Simulation summary

According to DFT-PBEsol, wurtzite AlN alloyed with Y at 16.7% of the cation sites (fully relaxed, single Al<sub>40</sub>Y<sub>8</sub>N<sub>48</sub> SQS) (remark: the same calculation in r2SCAN+rVV10 missed its lab check) has an ordinary component of the high-frequency dielectric tensor, E ⊥ c of 5.14 and an electronic dielectric constant along [0001] of 5.31.